DFT results

| Crystal | Space group | Theory | Mean separation ⟨d⟩ between fluorine and its 6 closest neighbors [angstrom] | Mean separation ⟨d⟩ between bromine and its 6 closest neighbors [angstrom] |
|---|---|---|---|---|
| Fr3HBrF | C2/m | HSE06 | 3.302 | 3.641 |